C$_{14}$H$_{14}$N$_4$O$_4$ (#2) ((001) in-plane biaxial strain of -1.5%) was studied in r²SCAN+D3(BJ) (remark: doubtful), where its electron effective mass m* equals 4.30 m_0. Within PBEsol, Mg$_2$Cd$_3$S$_5$ (#119) is found to have an electron effective mass m* of 0.19 m_0. Within r²SCAN, Li$_2$TaO$_3$ (#12) (C2/m ordered phase) is found to have an electron effective mass m* of 1.65 m_0. Within WC, tetragonal WO3 (P4/ncc) (remark: doubtful: the cell's symmetry or starting geometry may have kept it from a lower structure) is found to have an electron effective mass m* of 0.22 m_0. When WO3 (P21/c) is measured, the electron mass is 0.9 m_e (298 K, approximate value).